Computed values

ThPb (Fm-3m) / anisotropic Eliashberg theory in PBEsol / superconducting temperature by anisotropic Eliashberg theory 0.0 K
TlPb3 (Pm-3m) / anisotropic Eliashberg theory in PBEsol / superconducting temperature by anisotropic Eliashberg theory 4.3 K
RaPt (P63/mmc) / anisotropic Eliashberg theory in PBEsol / superconducting temperature by anisotropic Eliashberg theory 0.0 K
Nb$_2$ReOs (Fm$\bar{3}$m) / anisotropic Eliashberg theory in PBEsol / superconducting temperature by anisotropic Eliashberg theory 11.4 K
A15 Mo$_3$Pt / anisotropic Eliashberg theory in PBEsol / superconducting temperature by anisotropic Eliashberg theory 9.2 K [measured: superconducting temperature 4.56 K (A15)]
LaThBe$_4$C$_4$ (P4/mmm) / anisotropic Eliashberg theory in PBEsol / superconducting temperature by anisotropic Eliashberg theory 4.3 K
BaLa$_3$Bi$_4$ (Pm$\bar{3}$m) / anisotropic Eliashberg theory in PBEsol / superconducting temperature by anisotropic Eliashberg theory 0.0 K
Th2Au (I4/mcm) / anisotropic Eliashberg theory in PBEsol / superconducting temperature by anisotropic Eliashberg theory 3.4 K [measured: superconducting temperature 3.08 K]